{"formula": "Nb2AgF12", "sg": "P-1", "xc": "r2SCAN+D3(BJ)", "mean atomic volume [A^3/atom]": 14.0}
{"formula": "Cs2AcYS4", "sg": "P2/m", "case": "arsenic at the sulfur position (next to 2 Ac and 1 Y), 1 out of 16", "xc": "DFT (PBEsol)", "substitutional energy [eV]": 3.30}
{"formula": "Mg2B", "sg": "P-3m1", "case": "(11-20) surface plane, 6.3 Å thick", "xc": "rVV10", "DOS near E_F (about ±0.2 eV) [states/eV per atom]": 0.389}
{"formula": "Y6Ni6AlGa2", "sg": "Immm", "xc": "DFT (r2SCAN)", "mean Al–neighbor distance (4 nearest neighbors) [Å]": 2.511}